Na4Li2Fe3P4O16 [P-1, No. 2] was studied in HSE06, on the structure from r²SCAN+U, of the electrons alone, at long wavelengths, where its refraction index equals 1.652 and its birefringence magnitude equals 0.021.

LuCuO3 (lutetium copper oxide) [Pnma, No. 62] was studied in HSE06, on the structure from r²SCAN+U, of the electrons alone, at long wavelengths, where its refraction index equals 2.994 and its birefringence magnitude equals 0.229.